Calculated properties

clean AlN(10-10), neutral As atom on N's site, 1.23 nm² cell by rev-vdW-DF2//r2SCAN+rVV10 (remark: r2SCAN+rVV10 missed its lab check) → segregation energy from the sixth atomic layer to the top atomic layer (negative if favourable) -3.92 eV, segregation energy from the sixth atomic layer to the second atomic layer (negative if favourable) -1.38 eV, segregation energy from the sixth atomic layer to the fourth atomic layer (negative if favourable) -0.12 eV